Simulation summary

According to r2SCAN, YKO₂ in No. 194 (at 10 GPa) has an elastic constant C33 of 203.0 GPa, an elastic constant C44 of 53.11 GPa, a ν (Hill average) of 0.283, an aggregate compressional wave velocity V_P of 6.971 km/s, a polycrystalline transverse sound velocity of 3.832 km/s and a Θ_D (elastic) of 520.2 K.

At the r2SCAN level, HfScAs in No. 129 (lattice fixed to that of ScHfSb) shows an elastic constant C33 of 116.7 GPa, an elastic constant C44 of 42.45 GPa, a ν (Hill average) of 0.221, an aggregate compressional wave velocity V_P of 3.877 km/s, a polycrystalline transverse sound velocity of 2.321 km/s and a Θ_D (elastic) of 269.4 K.

According to LDA, AlFe₄Hf₅ in No. 123 has an elastic constant C33 of 197.3 GPa, an elastic constant C44 of 67.02 GPa, a max. atomic spin moment m_s of 0.248 μ_B, a ν (Hill average) of 0.344, an aggregate compressional wave velocity V_P of 4.495 km/s and a polycrystalline transverse sound velocity of 2.189 km/s.

According to r2SCAN, Al₃InPAs₃ in No. 156 has an elastic constant C33 of 157.6 GPa, an elastic constant C44 of 33.12 GPa, a ν (Hill average) of 0.268, a H_V (empirical estimate) of 6.139 GPa, an aggregate compressional wave velocity V_P of 5.672 km/s and a polycrystalline transverse sound velocity of 3.195 km/s.

According to r2SCAN, BaTeWO₆ in No. 143 has an elastic constant C33 of 40.43 GPa, an elastic constant C44 of 28.44 GPa, a ν (Hill average) of 0.336, an aggregate compressional wave velocity V_P of 3.412 km/s, a polycrystalline transverse sound velocity of 1.697 km/s and a Θ_D (elastic) of 223.7 K.

According to PBEsol, AuCuSr₄Sb₂ in No. 123 has an elastic constant C33 of 80.31 GPa, an elastic constant C44 of 21.60 GPa, a ν (Hill average) of 0.247, an aggregate compressional wave velocity V_P of 3.483 km/s, a polycrystalline transverse sound velocity of 2.018 km/s and a Θ_D (elastic) of 216.7 K.

According to LDA, Nb2NiAl3 in R-3m has an elastic constant C33 of 331.1 GPa, an elastic constant C44 of 114.0 GPa, a ν (Hill average) of 0.231, an aggregate compressional wave velocity V_P of 7.285 km/s, a polycrystalline transverse sound velocity of 4.307 km/s and a Θ_D (elastic) of 585.5 K.

According to r2SCAN, CuSr₂O₂I in No. 166 has an elastic constant C33 of 85.96 GPa, an elastic constant C44 of 16.83 GPa, a ν (Hill average) of 0.322, an aggregate compressional wave velocity V_P of 4.114 km/s, a polycrystalline transverse sound velocity of 2.110 km/s and a Θ_D (elastic) of 243.8 K.

According to HSE06, SnLa₂O₂ in No. 139 has an elastic constant C33 of 92.94 GPa, an elastic constant C44 of 23.05 GPa, a ν (Hill average) of 0.254, an aggregate compressional wave velocity V_P of 4.156 km/s, a polycrystalline transverse sound velocity of 2.388 km/s and a Θ_D (elastic) of 274.2 K.

According to PBEsol, molybdenum(VI) oxide in No. 173 has an elastic constant C33 of 197.2 GPa, an elastic constant C44 of 55.09 GPa, a ν (Hill average) of 0.209, an aggregate compressional wave velocity V_P of 5.599 km/s, a polycrystalline transverse sound velocity of 3.394 km/s and a Θ_D (elastic) of 486.1 K. Experiment gives MoO3 (Pnma) a Debye temperature of 340 K (calorimetric, specific heat).

At the r2SCAN level, SnAgZr in No. 189 (lattice fixed to that of ZrAgAl) shows an elastic constant C33 of 196.0 GPa, an elastic constant C44 of 63.65 GPa, a ν (Hill average) of 0.403, an aggregate compressional wave velocity V_P of 4.999 km/s, a polycrystalline transverse sound velocity of 2.019 km/s and a Θ_D (elastic) of 256.4 K.

According to PBEsol, Ca2IrZnC in P4/mmm has an elastic constant C33 of 413.0 GPa, an elastic constant C44 of 29.47 GPa, a ν (Hill average) of 0.266, an aggregate compressional wave velocity V_P of 4.877 km/s, a polycrystalline transverse sound velocity of 2.753 km/s and a Θ_D (elastic) of 339.3 K.